First-principles data

Formula	Case	Functional	Remark	Result
substrate-free graphene	one impact of a neutral 25 eV Xe atom, incident along the normal, aimed at a point 0.1 Å from the highest C atom, on a line that passes 0.10 Å from C at the top and 1.36 Å from C at the top, slab at 0 K, at the moment of the greatest force on the projectile	r2SCAN molecular dynamics	one trajectory, not a mean	F_net on the projectile 16.8 eV/Å; distance between the projectile and the nearest C atom 2.15 Å; signed depth of the projectile from the uppermost host atom (positive downward) -1.50 Å; kinetic energy carried by the projectile 11.32 eV
two-dimensional WS₂ monolayer	one impact of a neutral 15 eV Ar atom, at normal incidence, lateral offsets 0.49 Å from S at the top and 1.42 Å from W 1.6 Å down from the top, surface at 0 K, at F_max on the projectile	r2SCAN molecular dynamics	one trajectory, not a mean	F_net on the projectile 17.2 eV/Å; distance between the projectile and the nearest S atom 1.83 Å; signed depth of the projectile from the uppermost host atom (positive downward) -1.51 Å; kinetic energy carried by the projectile 5.47 eV
initially bare Si(100), with buckled dimers (p(2×2)), after adding 10.2 Cl per nm²	one impact of a neutral 15 eV Ar atom, incident along the normal, on a line that passes 1.55 Å from Cl 0.7 Å below the top and 1.81 Å from Cl 1.9 Å below the top, slab at 0 K, at the moment of the greatest force on the projectile	r2SCAN molecular dynamics	one trajectory, not a mean	F_net on the projectile 11.1 eV/Å; distance between the projectile and the nearest Cl atom 2.07 Å; signed depth of the projectile from the uppermost host atom (positive downward) -0.35 Å
Si0.5Ge0.5(100)-(2×1), with one Cl on each dimer atom	one impact of a neutral 15 eV Ar atom, incident along the normal, aimed at a point 0.1 Å from the middle of the widest gap between the top atoms, on a line that passes 1.85 Å from Ge 1.2 Å below the top and 0.23 Å from Ge 2.5 Å below the top, slab at 0 K, at the moment of the greatest force on the projectile	r2SCAN molecular dynamics	one trajectory, not a mean	F_net on the projectile 16.2 eV/Å; distance between the projectile and the nearest Ge atom 1.87 Å; signed depth of the projectile from the uppermost host atom (positive downward) 0.80 Å; kinetic energy carried by the projectile 1.79 eV